DFT results

When an In atom (bonded to 6 O; 2.49 Å from the defect) at interstitial H (charge +1; as a hydroxyl; nearest metals In at 2.5 Å, Zn at 2.5 Å, Zn at 2.7 Å, Zn at 2.7 Å and In at 2.7 Å) in amorphous phase of InGaZnO₄ (270 K/ps quench) is calculated with DFT (r2SCAN) (remark: such values missed their lab check, which had only other elements; a learned potential made the glass), the ¹¹⁵In quadrupole coupling C_Q (eQV_zz/h) is -100 MHz and the EFG tensor asymmetry is 0.75.